Computed values

| Formula | Case | Theory | Remark | Shortest O-Hf bond length between adsorbate and surface [angstrom] | Shortest H-bond donated by the adsorbate (O–H···O, H···acceptor distance) [angstrom] | Largest Δd(O-H) on adsorption [angstrom] | Largest Δd(C-O) on adsorption [angstrom] | Largest Δd(C-H) on adsorption [angstrom] |
|---|---|---|---|---|---|---|---|---|
| HCOOH adsorbed on amorphous HfO2 with 6.7 OH per nm² | coverage 0.84 per nm², intact | r2SCAN+rVV10 | one small patch, and a learned potential made the glass; at best metastable, as a reacted form is lower in r2SCAN+rVV10 | 2.35 | 1.43 | 0.092 | -0.054 | -0.001 |